Hf3ZrRh4Cu4Zn4 [I222] by SG4 (remark: doubtful: it includes the strain energy of another functional's geometry) → mixing enthalpy with respect to I-4m2 HfRhCuZn and I-4m2 ZrRhCuZn 0.075 meV atom⁻¹